First-principles data

At the MS0 level, the (0 1 0) surface of Mo₂Ta₂W [Fmm2] (9.1 Å film) shows a calculated band gap of 0.00 eV.
At the DFT (PBEsol) level, a tantalum-on-molybdenum substitution (Ta_{Mo}) in FeMoTi₆ [I4/mmm] (1 in 4) shows a ΔE_sub of 0.94 eV.
At the r2SCAN meta-GGA level, Al₆Cu₃Ni [P3m1] shows a formation energy of -0.33 eV atom⁻¹.
At the HSE06 hybrid DFT level, a rhodium-on-cobalt substitution (Rh_{Co}) in Co₃GaMg₂ [R3̄m] (1 in 12) shows an average DOS within approximately ±0.4 eV of the Fermi level of 0.284 states/eV per atom, a DOS spin polarization near EF of -4.88 %, a net spin magnetization integrated over the cell of 19.2 μB and a largest atomic spin magnetic moment of 1.925 μB.
According to r2SCAN meta-GGA, Ta8Rh2GaSn [P422] has an average DOS within approximately ±0.4 eV of the Fermi level of 0.818 states/eV per atom.
According to r2SCAN meta-GGA, Ag₂RaSe₄Si [I222] has a formation energy of -0.91 eV atom⁻¹.
At the DFT (PBEsol) level, Au₄Ti₃ [I4/mmm] shows a cell length a of 3.349 Å, a cell parameter along the c axis of 20.52 Å, a mass density of 13.44 g/cm3, an average nearest-neighbor distance ⟨dNN⟩ of 2.738 Å and an average distance d_avg from Au to the 10 nearest atoms of 2.815 Å.
According to SevenNet-l3i5 (machine-learned potential), Hg₂S₃Zn [Cmc2₁] has an incompressibility of 54 GPa.
According to r2SCAN meta-GGA, Sb substituting for V in MgV2O4 [I41/amd] (1 in 8) (remark: doubtful) has an average DOS within approximately ±0.4 eV of the Fermi level of 0.286 states/eV per atom, a DOS spin polarization near EF of 27.02 % and a net spin magnetization integrated over the cell of 3.059 μB.
At the r2SCAN meta-GGA level, an atomically thin sheet of Nb₂Se₃ [P3m1] (2 layers) (remark: doubtful) shows a vacuum work function of 5.30 eV.
According to PET-OMat-S (machine-learned potential), Ag₂AuBiCa₄ [R3̄m] (remark: doubtful: the cell and its end members may not have kept one structure) has a mixing enthalpy with respect to R3̄m Ca₄Ag₃Bi and R3̄m Ca₄Au₃Bi of -0.356 meV/atom.
According to r2SCAN meta-GGA, Al₉Ni₂Pt₃Ti [R3] has a formation energy of -0.69 eV atom⁻¹.
At the DFT (PBEsol) level, Cu₂Ga₃Zr₂ [P2₁/m] shows an average DOS within approximately ±0.4 eV of the Fermi level of 0.372 states/eV per atom.
At the BEEF-vdW level, Mn₂NbNiTa₂ [C2/m] (remark: doubtful: it includes the strain energy of another functional's geometry) shows a mixing enthalpy with respect to R3̄m Ta₂Nb₃Ni and R3̄m Ta₂Mn₃Ni of 30.95 meV/atom.
At the HISS+SOC level, the (112̄0) surface of AsBr₆CdTl [P312] (3.5 Å film) shows an ionization energy of 7.20 eV.
According to MACE-MPA-0 (machine-learned potential), CoIr₂Mn₃Si₆ [C2/m] has an incompressibility of 243 GPa.
According to DFT (PBEsol), the (1 0 1) surface of CuTa₅W₄ [P4/mmm] (12.6 Å film) has a vacuum work function of 4.04 eV.
According to r2SCAN meta-GGA, Fe₂MnRh₉ [P4/mmm] (remark: not the ground state) has an average DOS within approximately ±0.4 eV of the Fermi level of 1.111 states/eV per atom, a DOS spin polarization near EF of 15.36 % and a largest atomic spin magnetic moment of 3.831 μB.
At the AM05 level, AgGa₆Sn [P4/mmm] shows an average DOS within approximately ±0.4 eV of the Fermi level of 0.398 states/eV per atom.
At the DFT (PBEsol) level, AlGdNi [P6̄2m] shows a formation energy of -0.59 eV atom⁻¹.
At the r2SCAN meta-GGA level, the (1 0 0) surface of As₂Ni₇Ta [I4/mmm] (5.5 Å film) shows an average DOS within approximately ±0.2 eV of the Fermi level of 0.761 states/eV per atom.
At the DFT (PBEsol) level, the (112̄0) surface of CoNi₃Pd [R3m] (3.8 Å film) (remark: doubtful) shows a DOS spin polarization near EF of -74.41 %.
According to DFT (PBEsol), a thin film exposing the (100) face of MgO₄Zn₃ (about 11 Å thick) has an electron affinity (EA) of 3.75 eV.
According to r2SCAN meta-GGA, the (110) surface of Ti2CoZn [P4/mmm] (8.5 Å film) has a magnetic moment of 0.21 μB/atom.
According to MACE-MPA-0 (machine-learned potential), a gallium-on-silicon substitution (Ga_{Si}) in Ni₃RuSi₈ [Fmmm] (1 in 16) has a ΔE_sub of 0.04 eV.
According to BEEF-vdW, a thin film exposing the (110) face of MoNi₂Zn (about 7 Å thick, with W for the outermost Mo) has a vacuum work function of 4.70 eV.
According to HSE06 hybrid DFT, AgCl₃Mg [R3̄] has a calculated largest energy gap near the Fermi level of 4.548 eV and a calculated E_LUMO − E_HOMO of 4.548 eV.
According to DFT (PBEsol), CaGaGePd₂ [P4/nmm] has an incompressibility of 98 GPa.
According to WC, a phosphorus-on-oxygen substitution (P_{O}) (site 3 of 3) in BK₂LiO₃ [P1] (1 in 18) has a net spin magnetization integrated over the cell of 1 μB and a largest atomic spin magnetic moment of 0.679 μB.
According to vdW-DF3-opt1, a thin film exposing the (010) face of O₅Sr₂Zn₃ (about 8 Å thick (on the ordered crystal's own axes), with Cd for the outermost Zn) has a calculated direct gap Eg,dir of 1.321 eV.
According to DFT (PBEsol), the (1 1 0) surface of titanium(II) selenide (TiSe) [Pnma] (7.5 Å film) has a vacuum work function of 3.88 eV.
According to HSE06 hybrid DFT, a neutral As vacancy in In7P2As2Sb3 [I-4m2] (28-atom cell) has a calculated E_LUMO − E_HOMO of 0.000 eV.